Computed values

β-Ga2O3 in C2/m, Be on Ga's site next to Zr on Ga's site, charge +1, spin 1/2, on the Ga site with 4 O at a mean 1.84 Å and the Ga site with 6 O at a mean 2.00 Å, about C1 symmetry by HSE06 -> total net spin on beryllium atoms -0.01 electrons, total net spin on gallium atoms -0.01 electrons, total net spin on oxygen atoms 1.02 electrons, total net spin on zirconium atoms 0.00 electrons
4H-SiC in P63mc, Be on Si's site next to Mg on Si's site, 4H polytype, charge 0, spin 1, on the hexagonal site of Si and the hexagonal site of Si, about C1 symmetry by DD-PBE0 on HSE06 geometries (remark: may be spin-contaminated) -> total net spin on beryllium atoms -0.01 electrons, total net spin on carbon atoms 1.83 electrons, total net spin on magnesium atoms 0.12 electrons, total net spin on silicon atoms 0.07 electrons
C in Fd-3m, Be on C's site next to Ge on C's site, charge -1, spin 1/2, about C3v symmetry by PBEsol on HSE06 geometries -> total net spin on beryllium atoms 0.20 electrons, total net spin on carbon atoms 0.56 electrons, total net spin on germanium atoms 0.24 electrons